Calculated properties

gaseous TaO(NH2)3⁺, doublet, cation of: triamidooxotantalum / ωB97X-D3(BJ) / maximum bond angle θ(N-Ta-O) 111 degrees
gaseous TaO(NH2)3⁻, doublet, anion of: triamidooxotantalum / ωB97X-D3(BJ) (remark: the ion is at best metastable) / maximum bond angle θ(N-Ta-O) 116 degrees